We ran DFT-PBE on HfSiGe₂ (R3m) (remark: doubtful: the gap is so narrow that the bands may be crossed or inverted) and found that its computed lowest direct band-gap energy E_dir is 0.409 eV.

We ran HSE06@PBE on InGa2AlO6 (R3) (+3% biaxial strain in the (0001) plane, other dimensions held) and found that its computed lowest direct band-gap energy E_dir is 3.498 eV.